GaB4AsSb4 (Cm, monoclinic), -3.6% biaxial strain in the (001) plane
functional: DFT-PBEsol
volume per atom: 17.9 Å^3/atom